Simulation summary

Cd3Sn3Bi2AsSb3 in Cm was studied in PBEsol, where its average volume per atom equals 34.1 Å³ per atom. Sn2S3Te in C2/m was studied in r²SCAN+D3(BJ), where its mass per unit volume equals 4.979 g/cc, its average nearest-neighbor distance ⟨d_NN⟩ equals 2.632 Å, its a-axis length equals 12.49 Å, its cell length b equals 7.536 Å, its lattice constant c equals 9.016 Å and its β angle of the conventional unit cell equals 133.6 deg. Within PBEsol, the magnesium tin arsenide MgSnAs2 in Pna21 is found to have a m_e* of 0.06 m0. Within LDA, NbWSiP in Imm2 is found to have an E_f of -0.60 eV atom⁻¹. Within HSE06, the barium tin lead oxide Ba2SnPbO6 in C2/m (+2% uniaxial strain along [100], other dimensions held) (remark: without LO-TO splitting) is found to have an ω_max(Γ) of 693 1/cm. Within r²SCAN-L, AgBF4 (silver tetrafluoroborate) in Cmcm (remark: doubtful: it includes the strain energy of another functional's geometry) is found to have an E_f of -2.34 eV atom⁻¹. Within PBEsol, Sc2GeTe in R3m is found to have an average volume per atom of 22.7 Å³ per atom. the zinc magnesium sulfide Zn5MgS6 in C2/m was studied in r2SCAN, where its mass per unit volume equals 4.553 g/cc, its average nearest-neighbor distance ⟨d_NN⟩ equals 2.484 Å, its a-axis length equals 6.252 Å, its cell length b equals 10.78 Å, its lattice constant c equals 6.239 Å and its β angle of the conventional unit cell equals 109.5 deg. Within HSE06, Mg4GeSe5 in I4/m is found to have a calculated smallest direct gap of 1.738 eV. Within r2SCAN, the barium platinum arsenide BaPt2As in I-42d is found to have an a-axis length of 5.229 Å, a lattice constant c of 16.17 Å, a mass per unit volume of 9.049 g/cc, an average nearest-neighbor distance ⟨d_NN⟩ of 2.679 Å, a shortest As–neighbor distance in the first coordination shell of 2.409 Å and a maximum distance from As to its first-shell neighbors of 2.409 Å. Within r2SCAN, V4Nb intermetallic in R-3m (at 12 GPa) is found to have an electronic density of states near the Fermi level (within about 0.2 eV) of 1.518 states/eV per atom. Within r2SCAN, Ba2Ag5YSe5S in Cm is found to have a wavenumber of the lowest-lying optical phonon at the Brillouin zone centre (negative if imaginary) of 30.81 1/cm, an average high-frequency dielectric constant of 7.064 and a zero-frequency electronic refractive index (directional average) of 2.658.